Simulation summary

Y2MgAu3 [No. 164]
functional: r2SCAN
400–700 nm absorption cross section per volume of a sphere in water in the small-particle limit: 31 μm²/μm³
700–1350 nm absorption cross section per volume of a sphere in water in the small-particle limit: 4.5 μm²/μm³

La3Sc [No. 139]
functional: r2SCAN
400–700 nm absorption cross section per volume of a sphere in water in the small-particle limit: 14 μm²/μm³
700–1350 nm absorption cross section per volume of a sphere in water in the small-particle limit: 3.4 μm²/μm³

SrMg2Cu2Sn2 [No. 166]
functional: r2SCAN
400–700 nm absorption cross section per volume of a sphere in water in the small-particle limit: 9.6 μm²/μm³
700–1350 nm absorption cross section per volume of a sphere in water in the small-particle limit: 5.4 μm²/μm³

ThPt2B2C [No. 139]
functional: r2SCAN
400–700 nm absorption cross section per volume of a sphere in water in the small-particle limit: 16 μm²/μm³
700–1350 nm absorption cross section per volume of a sphere in water in the small-particle limit: 9.3 μm²/μm³

TiTaFe2 [No. 123]
functional: r2SCAN
400–700 nm absorption cross section per volume of a sphere in water in the small-particle limit: 10 μm²/μm³
700–1350 nm absorption cross section per volume of a sphere in water in the small-particle limit: 4.4 μm²/μm³

InTi4Se8 [No. 166]
functional: r2SCAN+rVV10
400–700 nm absorption cross section per volume of a sphere in water in the small-particle limit: 17 μm²/μm³
700–1350 nm absorption cross section per volume of a sphere in water in the small-particle limit: 7.1 μm²/μm³

NiPd4AlP [No. 123]
functional: r2SCAN
400–700 nm absorption cross section per volume of a sphere in water in the small-particle limit: 17 μm²/μm³
700–1350 nm absorption cross section per volume of a sphere in water in the small-particle limit: 2.5 μm²/μm³

Ta3Si2 [No. 127]
functional: r2SCAN
400–700 nm absorption cross section per volume of a sphere in water in the small-particle limit: 14 μm²/μm³
700–1350 nm absorption cross section per volume of a sphere in water in the small-particle limit: 4.7 μm²/μm³

ZrNbBi [I4/mmm]
functional: r2SCAN
400–700 nm absorption cross section per volume of a sphere in water in the small-particle limit: 15 μm²/μm³
700–1350 nm absorption cross section per volume of a sphere in water in the small-particle limit: 4.8 μm²/μm³

BaSi2 [P6/mmm]
functional: r2SCAN
400–700 nm absorption cross section per volume of a sphere in water in the small-particle limit: 23 μm²/μm³
700–1350 nm absorption cross section per volume of a sphere in water in the small-particle limit: 7.7 μm²/μm³

MnPtZnGa [No. 119]
functional: r2SCAN
400–700 nm absorption cross section per volume of a sphere in water in the small-particle limit: 11 μm²/μm³
700–1350 nm absorption cross section per volume of a sphere in water in the small-particle limit: 4.8 μm²/μm³

DyIrSi [Pnma]
functional: r2SCAN
400–700 nm absorption cross section per volume of a sphere in water in the small-particle limit: 12 μm²/μm³
700–1350 nm absorption cross section per volume of a sphere in water in the small-particle limit: 5.5 μm²/μm³